Simulation summary

We ran Boltzmann equation in r²SCAN+rVV10 on Cu2ZnSnTe3Se (Cm) (remark: without scattering by electrons) and found that its r2SCAN Boltzmann-transport lattice thermal conductivity anisotropy (highest/lowest direction) at 300 K is 1.15, its κ$_{lat}$ along the lowest-conductivity axis (T = 300 K, BTE, r²SCAN) is 7.27 W/mK and its directionally averaged lattice thermal conductivity κ$_{L}$ at 300 K from the r2SCAN phonon BTE is 7.92 W/mK.
When AlGa$_{7}$As$_{8}$ (F$\bar{4}$3m, cubic) is calculated with Boltzmann equation in r²SCAN, the r2SCAN Boltzmann-transport lattice thermal conductivity anisotropy (highest/lowest direction) at 300 K is 1.00, the κ$_{lat}$ along the lowest-conductivity axis (T = 300 K, BTE, r²SCAN) is 33.46 W/mK, the average phonon linewidth-to-frequency ratio at 300 K from the Boltzmann transport equation with r2SCAN is 0.40 % and the average lattice thermal conductivity at 300 K (r2SCAN) is 33.5 W/mK.